Calculated properties

Q: What does hybrid DFT (HSE06) give for ZnSc5Nb6O24 in P1?
A: The calculated E_g is 1.89 eV.